Calculated properties

At the AM05 level, Np in P4/nmm (+1% biaxial strain in the (001) plane) shows a calculated E_gap of 0.00 eV. Experiment gives unstrained Np (β, P4/nmm) a band gap of 0 eV (metallic, no gap).

According to GGA-PBEsol, BaCe2O6Sr3 in C2 has an average volume per atom of 16.7 A^3/atom.

At the r²SCAN level, Co2MoW in P4/mmm shows a D_calc of 12.90 g/cm^3, an average nearest-neighbor distance ⟨d_NN⟩ of 2.618 angstrom, a cell length a of 2.640 angstrom, a unit-cell edge length c of 7.342 angstrom and a ⟨d⟩ from the Co site to its 12 NNs of 2.625 angstrom.

According to r²SCAN, AlAsGa2P2 in C2221 has a low-frequency dielectric constant of 11.2.